Calculated properties

When V_O near the a-SiO2/a-InGaZnO4 interface (layer: amorphous SiO2, distance from interface 1: 1.6 Å, bonded atoms: 2 Si + 1 Zn) is calculated with HISS (remark: one site in one model; shallow levels aren't counted), the stable charge state across the a-InGaZnO4 band gap is 2 e.